First-principles data

With ωB97M-V/C-PCM//B3LYP-D4, we obtain for the aqueous cleavage of the Si-N bond of Si(NH2)3-NH2 (a cluster model of silicon nitride) by acid hydrolysis with H3O⁺ (no further explicit waters, etchant at 1 mol/L, an alternative to the lowest path found, associative path) (remark: this method missed its lab check; with so few waters the barrier may be far off; ωB97M-V's Si-N barriers are far below those from measured etch rates) an activation free energy at 25 °C (largest rise from the reactants or any earlier minimum) of 57.9 kJ mol⁻¹.
With binary-encounter-Bethe (BEB) theory on G0W0 levels//ωB97X-D3(BJ), we obtain for gaseous ZnCpEt (name: (cyclopentadienyl)(ethyl)zinc) (remark: not checked against measurements) an ionization rate constant K$_{iz}$ for Maxwellian electrons at T$_e$ = 2 eV of 7.7e-16 m³/s, an ionization rate constant K$_{iz}$ for Maxwellian electrons at T$_e$ = 3 eV of 5.3e-15 m³/s, an ionization rate constant K$_{iz}$ for Maxwellian electrons at T$_e$ = 5 eV of 3e-14 m³/s and an ionization rate constant K$_{iz}$ for Maxwellian electrons at T$_e$ = 10 eV of 1.5e-13 m³/s.
With RPBE, we obtain for a 3-atom In cluster on bare TiC(100) (lowest form found, unreacted with the surface) (remark: the same calculation in r2SCAN+rVV10 missed its lab check) a cluster binding energy per atom vs. separated adatoms on the surface (positive = bound) of 0.13 eV, a binding energy of one atom to the rest of the adsorbed cluster, relative to an isolated adatom (positive if bound) of 0.41 eV and an E$_b$/n relative to isolated gas-phase atoms (positive = bound) of 1.77 eV.
With PW6B95-D3(BJ)//ωB97X-D3(BJ), we obtain for the protolytic cleavage of a ligand from ZrCl$_4$ by HN(CH$_3$)$_2$ yielding Zr(N(CH$_3$)$_2$)Cl$_3$ and HCl in the gas phase (remark: the same calculation in ωB97M-V missed its lab check on transition metals' reaction enthalpies) an enthalpy change of the reaction at 298 K of 59.2 kJ mol⁻¹.